With r2SCAN+rVV10, we obtain for tetragonal CdMgSe₄Zn₂ [I4̄2m] a single-axis rms displacement u_rms (Mg, 298 K) of 0.119 Å, a single-axis rms displacement u_rms (Cd, 298 K) of 0.129 Å, a single-axis rms displacement u_rms (Zn, 298 K) of 0.121 Å and a single-axis rms displacement u_rms (Se, 298 K) of 0.107 Å.